Within PBEsol, TiZrHfCo6Si6 in Fmm2 is found to have an electronic density of states near the Fermi level (within about 0.4 eV) of 0.582 states/eV per atom. Within SOGGA, Bi2Zr3Sb in Cmcm (-4.5% uniaxial strain along [010]) is found to have an electronic density of states near the Fermi level (within about 0.4 eV) of 0.682 states/eV per atom. Within HSE06, ordered Ba0.5Sr0.5Co2P4 in P4/mmm (+3% biaxial strain in the (001) plane) is found to have an electronic density of states near the Fermi level (within about 0.4 eV) of 0.243 states/eV per atom. Within PBEsol+SOC, diiron silicide in P-3m1 (no spin) is found to have an electronic density of states near the Fermi level (within about 0.4 eV) of 1.547 states/eV per atom and a total energy with respect to the ferromagnetically initialised solution of 195.7 meV per Fe atom. Within r2SCAN+rVV10, CuIn4MnSe8 in R3m is found to have an electronic density of states near the Fermi level (within about 0.4 eV) of 0.189 states/eV per atom, a near-EF spin polarization of 75.73 % and a highest spin moment of any atom of 4.205 μB. Within AM05, orthorhombic SnPd is found to have an electronic density of states near the Fermi level (within about 0.4 eV) of 0.258 states/eV per atom. Sc6SiTe4S in C2/m was studied in OFR2, where its electronic density of states near the Fermi level (within about 0.4 eV) equals 0.525 states/eV per atom. Within PBEsol, Bi2ZnNi9 in P4/mmm (on the lattice of Ni9ZnSb2) is found to have an electronic density of states near the Fermi level (within about 0.4 eV) of 0.760 states/eV per atom, a near-EF spin polarization of -7.69 %, a VRH shear modulus G of 86.22 GPa, a Young's modulus E in the Hill approximation of 229.3 GPa, an elastic stiffness constant C11 of 320.8 GPa and an elastic stiffness constant C12 of 173.8 GPa.